| compound | case | theory | remark | result |
|---|---|---|---|---|
| bare rutile TiO2(110) | ordered monolayer of the carboxylic acid C12H22O2 (R-COOH → RCOO* + H*, R = undec-10-enyl, H* on a surface anion), 3.49 molecules per nm², 2 per cell | optB88-vdW on rev-vdW-DF2 geometries | this kind of calculation missed its lab check; sensitive to the slab's thickness; such changes were mostly too negative; protons moved, so the layer isn't quite the equation's product | change in work function on coating (the step in the vacuum level, with no band bending) -1.42 eV |
| bare Ta(110) | ordered monolayer of the thiol C11H24S (R-SH → RS* + ½ H2, R = undecyl), 3.72 molecules per nm², 2 per cell | optB88-vdW on rev-vdW-DF2 geometries | this kind of calculation missed its lab check; such changes were mostly too negative; noisy by about 0.05 eV | change in work function on coating -2.05 eV |
| bare rutile SnO2(110) | ordered monolayer of the amine C8H19N (R-NH2 → RNH2*, R = octyl), 3.11 molecules per nm², 2 per cell | BEEF-vdW on rev-vdW-DF2 geometries | this kind of calculation missed its lab check; sensitive to the slab's thickness; such changes were mostly too negative | change in work function on coating (the step in the vacuum level, with no band bending) -2.45 eV |
| bare α-Al2O3(1-102) | ordered monolayer of the amine C10H6F17N (R-NH2 → RNH2*, R = 1H,1H,2H,2H-perfluorodecyl), 3.08 molecules per nm², 3 per cell | BEEF-vdW on rev-vdW-DF2 geometries | this kind of calculation missed its lab check; such changes were mostly too negative | change in work function on coating (the step in the vacuum level, with no band bending) -1.02 eV |